| Crystal | Space group | Theory | Morel–Anderson pseudopotential for 25 meV phonons |
|---|---|---|---|
| MoPt2 | Immm | a calculation of the electrons' pair interaction (RPA screening on LDA's bands, with Morel-Anderson retardation) | 0.10 |